Calculated properties

Task: estimate the DFT (r2SCAN) result for Mn3Rh4Sb in I4/mmm.
Answer: wavelength of the dip in R(λ) 410 nm and dip reflectivity R_dip 40 %

Q: What does DFT (r2SCAN) give for Nb3Mo2Rh in P4/mmm?
A: The wavelength of the dip in R(λ) is 400 nm and the dip reflectivity R_dip is 53 %.

Q: What does DFT (r2SCAN) give for Nb3ZrCa4N8 in #166?
A: The wavelength of the dip in R(λ) is 710 nm and the dip reflectivity R_dip is 9 %.

Task: estimate the DFT (r2SCAN) result for Ga2Ag3Mg3 in #189.
Answer: wavelength of the dip in R(λ) 620 nm and dip reflectivity R_dip 67 %

Q: What does DFT (r2SCAN) give for MgAg2Au9 in P4/mmm?
A: The wavelength of the dip in R(λ) is 440 nm and the dip reflectivity R_dip is 44 %.

Task: estimate the DFT (r2SCAN) result for IrO2 in #136.
Answer: wavelength of the dip in R(λ) 520 nm and dip reflectivity R_dip 12 %

Task: estimate the DFT (r2SCAN) result for Ir3Ti2Y in #123.
Answer: wavelength of the dip in R(λ) 440 nm and dip reflectivity R_dip 48 %

Task: estimate the DFT (r2SCAN) result for Al16Co3La4 in #123.
Answer: wavelength of the dip in R(λ) 690 nm and dip reflectivity R_dip 54 %

Q: What does DFT (r2SCAN) give for Ag4Te in I4/m?
A: The wavelength of the dip in R(λ) is 390 nm and the dip reflectivity R_dip is 45 %.

Q: What does DFT (r2SCAN) give for Ba6Sr2RhPt in Fm-3m?
A: The wavelength of the dip in R(λ) is 480 nm and the dip reflectivity R_dip is 39 %.

Q: What does r2SCAN+rVV10 give for AlCaC in #166?
A: The wavelength of the dip in R(λ) is 500 nm and the dip reflectivity R_dip is 20 %.

Task: estimate the DFT (r2SCAN) result for 6H-perovskite Ir2ZrBa3O9.
Answer: wavelength of the dip in R(λ) 470 nm and dip reflectivity R_dip 14 %

Q: What does DFT (r2SCAN) give for Rh2CrSc in #123?
A: The wavelength of the dip in R(λ) is 390 nm and the dip reflectivity R_dip is 41 %.

Task: estimate the DFT (r2SCAN) result for Sn2ZnPdCa in #119.
Answer: wavelength of the dip in R(λ) 630 nm and dip reflectivity R_dip 42 %

Q: What does DFT (r2SCAN) give for HfNi2Sb in #194?
A: The wavelength of the dip in R(λ) is 660 nm and the dip reflectivity R_dip is 45 %.

Q: What does DFT (r2SCAN) give for Ni2P in #225?
A: The wavelength of the dip in R(λ) is 570 nm and the dip reflectivity R_dip is 39 %.